DFT results

Compound & Space group & Functional & Result \\
\hline
RbK3Cd2Pb2 & Pm & DFT-r2SCAN & hole mass (at 5° from [10−1]) 0.42 m_e; hole mass (along b) 1.0 m_e; hole mass (at 6° from [101]) 2.7 m_e \\
Pd₂Cu₂As & C2/c, monoclinic & DFT-r2SCAN & unscreened plasma energy of free electrons 4.50 eV; least unscreened plasma energy over polarisations 3.67 eV; lowest plasmon 14.66 eV; plasmonic quality −ε1/ε2 at 633 nm 0.22; sunlight absorbed by an opaque piece 38 %; daylight through a 10 nm film 26 % \\
TaW₂Se₄S₂ & R3m, rhombohedral & r2SCAN+rVV10 & magnetisation 0.036 T; spin polarisation at Fermi level -44 % \\
ScCo₄Ge₂ & P4₂/mnm, tetragonal & DFT-r2SCAN & electrons per atom (filled shells, Sc 3d) 2.0; band centre from the Fermi level (filled shells, Sc 3d) -2.23 eV; electrons per atom (filled shells, Co 3d) 7.8; band centre from the Fermi level (filled shells, Co 3d) -2.59 eV; electrons per atom (filled shells, Ge 4s) 1.4; band centre from the Fermi level (filled shells, Ge 4s) -9.71 eV \\
BaSrRh2Ge2 & P4mm & r2SCAN+rVV10 & interband ε2 (3 eV) 9.4; interband ε2 (5 eV) 4.1 \\
Ba₃Cu₂Al₉ & Immm, orthorhombic & DFT-r2SCAN & reflectance (450 nm) 61 %; reflectance (550 nm) 59 %; reflectance (633 nm) 57 %; reflectance (650 nm) 57 % \\
Sc2PtAu & P4/mmm & DFT-r2SCAN & colour CIELAB (L*) 70; colour CIELAB (a*) 10; colour CIELAB (b*) 32; colour CIELAB (C*) 34 \\
Tl₂ZnGeCl₆ & R3̄, rhombohedral & r2SCAN+rVV10 & formation energy -1.19 eV/atom \\